Calculated properties

crystal; symmetry; theory; result
GaSnGe2; I-42d, tetragonal; r²SCAN; "5p-projected electron count per Sn site in the occupied bands 2.4; normalized first moment of the occupied Sn 5p projected density of states about EF -2.74 eV; 4s-projected electron count per Ge site in the occupied bands 1.3; normalized first moment of the occupied Ge 4s projected density of states about EF -8.21 eV; 4p-projected electron count per Ge site in the occupied bands 2.7; normalized first moment of the occupied Ge 4p projected density of states about EF -2.44 eV"
Ti10CrBi4Sb; I422, tetragonal; r²SCAN; "6p-projected electron count per Bi site in the occupied bands 3.8; normalized first moment of the occupied Bi 6p projected density of states about EF -3.71 eV; 5s-projected electron count per Sb site in the occupied bands 1.5; normalized first moment of the occupied Sb 5s projected density of states about EF -10.82 eV; 5p-projected electron count per Sb site in the occupied bands 3.8; normalized first moment of the occupied Sb 5p projected density of states about EF -4.24 eV"